Computed values

Formula, Symmetry, Case, Theory, Result
B2 YMg, Pm-3m, -, DFT-LDA, DOS near E_F (about ±0.2 eV) 1.223 states/eV per atom; average band velocity magnitude at E_F 2.899 10⁵ m/s
delta-WC, -, external pressure of 5 GPa, DFT (PBEsol), DOS near E_F (about ±0.2 eV) 0.145 states/eV per atom; direction-averaged Drude plasma frequency 3.366 eV; ab-plane unscreened plasma frequency 3.404 eV; Drude plasma energy ħω_p along the c axis 3.290 eV; ⟨ρλ⟩ (orientational average) 24.39 10⁻¹⁶ Ω m²; basal-plane ρλ 23.13 10⁻¹⁶ Ω m²
TiWN, P4/nmm, -, DFT (PBEsol), DOS near E_F (about ±0.2 eV) 0.801 states/eV per atom; Hill-averaged shear modulus G_H 110.3 GPa; Hill Young's modulus E_H 289.4 GPa; elastic stiffness coefficient c11 450.8 GPa; elastic stiffness coefficient c12 228.5 GPa; elastic stiffness coefficient c13 163.2 GPa
CuRhWTi, P4mm, -, r2SCAN meta-GGA, DOS near E_F (about ±0.2 eV) 0.689 states/eV per atom; average band velocity magnitude at E_F 2.844 10⁵ m/s; direction-averaged Drude plasma frequency 3.711 eV; ab-plane unscreened plasma frequency 4.065 eV; Drude plasma energy ħω_p along the c axis 2.875 eV; ⟨ρλ⟩ (orientational average) 12.75 10⁻¹⁶ Ω m²